Computed values

We ran r2SCAN on HSE06 geometries on the N_O–Ga_In center in c-In2O3 (charge 0, spin 1/2, on the In site with 6 O at a mean 2.19 Å, about C1 symmetry, nucleus: In with 6 O at 2.13 to 2.23 Å, 4.19 Å from the atom with the most spin) (remark: the sign means little, as η is near 1) and found that its ¹¹⁵In nuclear quadrupole coupling constant is 99.6 MHz.